We ran ωB97M-V//r2SCAN+rVV10 on SiH2Cl2 adsorbed on bare monoclinic ZrO2(001) (coverage 0.93 per nm², reacted: split into SiH2 (on O and Zr) and 2 × Cl (on Zr), 2 Si-Cl bonds opened) (remark: not checked against measurements; the surface is metastable, as it has a lower form; other products may be lower) and found that its E_ads for reactive adsorption from the gas phase (negative if exothermic) is -4.00 eV.

When interstitial Zn in diamond-cubic Ge (space group Fd-3m) (at the measured lattice, charge +1, spin 1/2, about Td symmetry, nucleus: Ge with 4 Ge at 2.44 to 2.45 Å, 5.02 Å from the atom with the most spin, mean of 4 alike) is calculated with DD-PBE0 on HSE06 geometries (remark: probably depends on the cell's size; the isotropic part lacks core polarization), the ⁷³Ge Fermi contact hyperfine interaction is -31.4 MHz and the anisotropic ⁷³Ge hyperfine coupling constant b (A∥ = a + 2b) is -2.56 MHz.

We ran HSE06 (relaxed in HSE06) on H at an interstitial site in amorphous In-W oxide (In:W = 14:1 at. ratio) (mean over samples, Fermi level at the conduction band minimum, against ½H2) (remark: a learned potential made the glass; not checked against measurements; single trapped electrons weren't searched, and may be lower in hybrids) and found that its E_form (q = +1, most stable site) is -1.42 eV and its lowest formation energy over sites at charge -1, considering only hydride configurations at -1 is 0.87 eV.

We ran PBEsol on the band of the rock of CH3 bonded to C (mixed with the twist of CH2 bonded to C and Rh; the 4th highest in wavenumber of 4 such; one mode per cell) at the reacting site after the step ZnEt2 → ZnEt* + Et* on bare Rh(111) (1.0 nm² cell) (remark: such values missed their lab check in r2SCAN+rVV10; the product may have lower forms) and found that its vibrational frequency in the harmonic approximation is 801 1/cm.

When (CH₃)₃CNH₂* → CH₃C(CH₂)(CH₃)NH₂* + H* on Ir(111) already carrying 2.9 × 10¹⁴ CH₂CHCH₂/cm² (1.03 nm² cell) is calculated with rev-vdW-DF2 (remark: this method missed its lab check on clean surfaces' barriers), the activation energy from the adsorbed reactant is 0.73 eV and the transition-state energy relative to that on the clean surface, both referenced to the gas phase is 0.53 eV.

When Na impurity in RuSi (space group Pm3̄m, #221) (rich limits set by the pure elements or spontaneous vacancies, ignoring other compounds) is calculated with PBEsol on r2SCAN geometries (remark: the same calculation in r2SCAN missed its lab check; may not be converged with the cell's size; this route is in doubt), the activation energy for Si-vacancy-mediated diffusion at equilibrium under Ru-rich conditions, referenced to the most stable site is 2.64 eV and the Q (V_Si mechanism, equilibrium, Si-rich, from the most stable site) is 3.56 eV.

We ran ωB97M-V//ωB97X-D3(BJ) on the gas-phase protolysis In(CH3)3 + HBr → In(CH3)2Br + CH4 and found that its Eckart tunnelling correction κ for the highest-energy TS at 100 °C is 1.3, its Eckart tunnelling correction κ for the highest-energy TS at 200 °C is 1.2, its Eckart tunnelling correction κ for the highest-energy TS at 300 °C is 1.1 and its Eckart tunnelling correction κ for the highest-energy TS at 400 °C is 1.1.

When CH₃CH₂OH* → CH₃CH₂O* + H* on Ru(0001) already carrying 2.9 × 10¹⁴ CH₂CHCH₂/cm² (1.02 nm² cell) is calculated with r2SCAN+rVV10//rev-vdW-DF2 (remark: the same calculation in rev-vdW-DF2 missed its lab check on clean surfaces' barriers; any barrier to entering the layer is left out), the saddle-point energy with respect to the gaseous reactant is -0.23 eV.

When an Au atom occupying a Ga lattice site in GaN (charge +1, spin 3/2, about C3v symmetry) is calculated with HSE06, the spin population summed over all Au atoms is 0.80 electrons, the spin population summed over all Ga atoms is 0.02 electrons and the spin population summed over all N atoms is 2.18 electrons.

When the intermediate in the aqueous cleavage of the Si-H bond of SiH2(OH)-H by HF (3 further explicit waters, etchant at 1 mol/L, associative path; at this point: adduct) is calculated with B3LYP-D4/C-PCM, the Si–H(leaving group) distance is 1.490 Å, the silicon–fluorine distance in the new bond is 1.769 Å and the angle between the newly formed bond and the leaving-group bond is 91 deg.

When the reactant complex for gas-phase oxidative addition of N₂H₄ to IrH(PF₃)₃ to give IrH(NH₂)₂(PF₃)₃ (singlet) is calculated with ωB97X-D3(BJ), the N···N separation for the bond broken by the reaction is 1.43 Å, the Mayer bond order of the N-N bond cleaved in the reaction is 1.05, the r(Ir–N) for the shorter of the bonds formed in the reaction is 2.26 Å, the Mayer BO of the shorter Ir-N bond created by the reaction is 0.35, the internuclear distance R(Ir–N) for the longer bond formed on going from reactants to products is 3.12 Å and the Mayer bond order (MBO) of the longer Ir–N bond made in the reaction is 0.00.

When a Fe atom occupying a C lattice site in 3C-CSi (charge +1, 1 unpaired electron, Fe relaxed off the site, like an interstitial beside a vacancy) is calculated with HSE06 (partly with r2SCAN force constants) + T-matrix (remark: not checked against measurements; the defect's scattering is probably a little low; a charged defect's resonance can depend on the cell's size; leaves out scattering by the defect's spin or reorientation; from a small supercell, whose images affect the defect strongly), the f_res,min from the phonon scattering phase shifts, sharp or broad resonance is 3.8 THz.